Calculated properties

MGGAC gives a neutral Si vacancy in LaFe2Si in R3m (32-atom cell) a N(E) within ~0.4 eV of EF of 0.712 states/eV per atom, a spin polarization near the Fermi level of -28.92 % and a maximum local spin moment of 2.620 Bohr magnetons.

r2SCAN meta-GGA gives the (11-20) PtNiO2 surface in R-3m (8.5 Å thick) (remark: not the ground state) a N(E) within ~0.2 eV of EF of 0.391 states/eV per atom, a spin polarization near the Fermi level of 78.86 % and a maximum local spin moment of 1.345 Bohr magnetons.

DFT (PBEsol) gives Y3Al in Pm-3m a N(E) within ~0.2 eV of EF of 1.193 states/eV per atom and an average Fermi velocity of 3.031 10⁵ m/s.

r2SCAN meta-GGA predicts that a neutral V_Hg center in ordered Cd0.25Hg0.25Zn0.5Se in P-42m (relative to the pure elements, supercell of 32 atoms) (remark: doubtful: it includes the strain energy of another functional's geometry) has an E_form of 2.29 eV.

N12 gives a neutral Sc vacancy (site 1 of 2) in Sc3GaAl2N6 in P-3m1 (48-atom cell) (remark: doubtful: the moment doesn't fit the electron count, so bands are partly filled on this k-mesh) a total spin magnetic moment of the cell of 2.456 Bohr magnetons and a maximum local spin moment of 0.325 Bohr magnetons.

DFT (PBEsol) gives Ru4NiSi5 in C2/m a lowest optical phonon frequency at Γ (imaginary shown as negative) of 86.27 1/cm.

HSE06 hybrid DFT predicts that MgYSc4 in P4/mmm has a N(E) within ~0.4 eV of EF of 1.167 states/eV per atom.

MS1 predicts that a neutral Zr vacancy in Hf6Zr2N in Fm-3m (36-atom cell) has a N(E) within ~0.4 eV of EF of 1.002 states/eV per atom.

DFT (PBEsol) gives the (100) TiTaW4 surface in Cmmm (6.7 Å thick) a N(E) within ~0.2 eV of EF of 1.143 states/eV per atom.

r2SCAN meta-GGA predicts that an Ir_Ru center in RuNi3Al4 in Cmmm (1 of 4 replaced) has a unit-cell parameter a of 5.674 Å, a unit-cell edge length b of 8.317 Å, a unit-cell edge length c of 4.138 Å, an average distance from the impurity site to the 14 nearest atoms of 2.681 Å and a relative variation of the volume per atom of 0.219 %.

r2SCAN meta-GGA gives Co6HfSi4 in P-6m2 a reflectivity at 589 nm of 52.83 %, a n at 589 nm of 3.040, a 589 nm extinction coefficient of 3.075, a n at 193 nm of 2.076 and a 193 nm extinction coefficient of 2.109.

HSE06 hybrid DFT gives the (100) surface of TlFeSe2 in C2/m (10.3 Å film) (remark: not the ground state; doubtful: it includes the strain energy of another functional's geometry) a surface energy γ of 0.08 J/m².